compound, symmetry, case, method, remark, result, measured
tetragonal Ga1 Mg5 Sn1, P4/mmm, -, optB88-vdW, -, density of states within about 0.4 eV of the Fermi level 0.301 states/eV per atom, -
Au5Cu2Ni2, Imm2, -, OFR2, -, density of states within about 0.4 eV of the Fermi level 0.711 states/eV per atom, -
Pd2Cu3Ga8, Cmmm, -, DFT-PBEsol, -, density of states within about 0.4 eV of the Fermi level 0.307 states/eV per atom; shear modulus (Hill average) 29.19 GPa; Young's modulus (Hill average) 79.89 GPa; Poisson's ratio (Hill average) 0.368; longitudinal speed of sound in a polycrystal 4.221 km/s; transverse speed of sound in a polycrystal 1.927 km/s, -
tetragonal Cs5 Cu1 O2 Te1, P4/mmm, "Cd-on-Cu substitution (CdCu), site fraction 1/4", MACE-MPA-0 (machine-learned potential), -, substitution energy 0.77 eV, -
Ta2Pt4Ni3, C2/m, -, DFT-PBEsol, -, bulk modulus 271 GPa, -
rhombohedral Ag1 B1 C4 N3 P1, R3m, -, DFT-PBEsol, doubtful, hole mass (harmonic mean over directions) 2.135 m_e, -
LiCa5Zn5Sn, Imm2, -, rVV10, doubtful: it includes the strain energy of another functional's geometry, energy of mixing from Ca6Zn5Sn and Li6Zn5Sn in the Immm structure 27.94 meV/atom, -
Rh2NiAl, Fm-3m, "(110) surface, 4.2 Å film", r2SCAN+SOC, -, surface energy 2.12 J/m², -
Mg5ZnGeO8, Immm, -, MACE-MPA-0 (machine-learned potential), -, transverse speed of sound in a polycrystal 4.512 km/s; elastic Debye temperature 684.2 K, -
In3GaAl2P6, Cm, "neutral Al vacancy (site 1 of 2), 36-atom cell, from the pure elements", r2SCAN+rVV10, -, formation energy 4.35 eV, -
rhombohedral Bi2 Ge1 S4, R-3m, -, hybrid DFT (HSE06), doubtful, hole mass (harmonic mean over directions) 0.547 m_e, -
Ca5Pd4Ag, P4/mmm, -, r2SCAN+D3(BJ)-ATM, -, density of states within about 0.2 eV of the Fermi level 0.316 states/eV per atom, -
Nb4GaC2P, P-6m2, "neutral Nb interstitial, 32-atom cell, from the pure elements", MACE-MPA-0 (machine-learned potential), -, formation energy 1.38 eV, -
marcasite-type NiSe2(100), Pnnm, t_film = 4.8 Å, hybrid DFT (HSE06), -, theoretical band gap 0.00 eV, -
cubic In1 Rh1 Zn1 Zr1, F-43m, -, PBEsol+DMFT, -, largest lasting moment of a d shell in the paramagnet 0.040 μB; largest instantaneous moment of a d shell 1.175 μB; mass enhancement of the quasiparticles 1.048, -
hexagonal Br2 Sn1(10-10), P63/m, t_film = 14.3 Å, DFT (LDA), -, ionization potential 6.54 eV, -
orthorhombic Ge1 Ni4 Si1(100), Pmn21, t_film = 7.5 Å, DFT (r2SCAN), -, work function 4.98 eV, -
Mo1 Se4 Ti1, -, "As-on-Se substitution (AsSe) (next to 1 Mo and 2 Ti) in a sheet, doped with 6.25% arsenic", v2-sregTM, -, density of states within about 0.4 eV of the Fermi level 0.560 states/eV per atom, -
trigonal Mo2 S8 Ta1 V1, P3m1, "neutral missing S atom (Va_S) (site 6 of 8), 36-atom cell, μi = μi(pure element)", DFT (r2SCAN), doubtful: it includes the strain energy of another functional's geometry, formation energy 2.87 eV, -
monoclinic Ag1 Rb1 S3(001), C2/c, t_film = 14.0 Å, DFT-PBEsol, -, ionization potential 4.57 eV, -
monoclinic In1 N7 Sc5 Y1, Cm, "neutral missing N atom (VN) (site 7 of 7), 28 atoms per supercell", DFT (r2SCAN), -, mean outward shift of the defect site's first shell of neighbours 0.092 Å; largest shift of a host atom 0.117 Å, -
monoclinic As1 Ga4 N2 P1, Pm, "neutral missing P atom (VP), 32 atoms per supercell", DFT (LDA), -, density of states within about 0.4 eV of the Fermi level 0.107 states/eV per atom, -
hexagonal Se2 Ta1, P-6m2, -, r2SCAN+D3(BJ), -, lattice constant a 3.448 Å; lattice constant c 25.69 Å, "a = 3.43, c = 25.55 Å (4H(a))"
orthorhombic Nb1 Ti3(010), Amm2, t_film = 4.7 Å, vdW-DF-cx, doubtful: it includes the strain energy of another functional's geometry, surface energy 2.25 J/m², -
tetragonal As2 Ir1 La1 Rh1(100), P4/nmm, t_film = 4.3 Å, r2SCAN+D3(BJ)-ATM+SOC, doubtful: it includes the strain energy of another functional's geometry, surface energy 1.15 J/m², -
Mg2Cd2STe3, P1, "Bi substituting for Te (next to 3 Cd and 1 Mg), 1 in 12", DFT-PBEsol, -, theoretical widest gap near the Fermi level 0.536 eV; theoretical gap between filled and empty levels 0.000 eV, -
Ca3CuIn3Si2, P-62m, -, DFT (r2SCAN), -, volume 22.4 Å³ per atom, -
HfRhCuZn, F-43m, "(110) surface, 4.4 Å film", DFT-PBEsol, -, surface energy 1.73 J/m², -
8H-ZnS, P63mc, "Bi-on-S substitution (BiS) (site 1 of 4), site fraction 1/32", MS1, "doubtful: the moment doesn't fit the electron count, so bands are partly filled on this k-mesh", theoretical widest gap near the Fermi level 1.016 eV; theoretical gap between filled and empty levels 0.000 eV, "undoped ZnS (8H, P63mc): band gap = 3.83 eV"
monoclinic Cu5 Ru1(100), C2/m, t_film = 3.8 Å, DFT (r2SCAN), -, theoretical band gap 0.00 eV, -
β-MoB2, -, "Al-on-Mo substitution (AlMo), site fraction 1/8", hybrid DFT (HSE06), doubtful: it includes the strain energy of another functional's geometry, substitution energy 1.62 eV, -
tetragonal Ni1 Pt1 Ti1 Zn1, I-4m2, "neutral missing Pt atom (VPt), 32-atom cell, μi = μi(pure element)", DFT-PBEsol, -, formation energy 2.96 eV, -